Crystal, Symmetry, System, Method, Result
LaI2Cl, Cmcm, (021) surface, r2SCAN+rVV10, surface energy γ 0.12 J/m²
CsNbO3, P4mm, -, r2SCAN+rVV10, bulk modulus 74 GPa